Computed values

formula, symmetry, theory, result
Cu₆OF₁₁, "P1, no. 1", r²SCAN, electron DOS effective mass 3.6 m_0; effective conduction band density of states (300 K) 1.7e+20 per cm³; energy of the next same-spin conduction band above the lowest conduction band 0.08 eV; ΔE from CBM to opposite-spin CBM 0.68 eV; effective hole mass 5.1 m_0; hole density-of-states effective mass 4.3 m_0
C₂₀H₁₀F₁₀, "P1̄, no. 2", r2SCAN+rVV10, hole effective mass mh* at 10° from [010] 0.98 m_0; hole effective mass at 11° from the normal to the ab plane 5.6 m_0
LaRh₆SiSb₃, "P6̄m2, no. 187", r²SCAN, unscreened free-carrier plasma energy ħω_p 3.26 eV; minimum unscreened plasma energy over polarizations 3.16 eV; lowest volume plasmon energy Ep 16.67 eV; total solar absorptance of an opaque surface 47 %; visible light transmission (VLT) through a 10 nm film 19 %; hyperbolic spectral bandwidth Δ(ħω) 0.00 eV
BaRh₆As₄, "P6̄m2, no. 187", r²SCAN, average interband ε₂ between 800 and 2500 nm 26